Simulation summary

| formula | space group | method | volume [Å³ per atom] |
|---|---|---|---|
| Nb₂HfO₆ | C222, no. 21 | MACE-MPA-0 (machine-learned potential) | 24.5 |
| SnSi₅C₆ | P3m1, no. 156 | MACE-MPA-0+D3(BJ) (machine-learned potential) | 11.2 |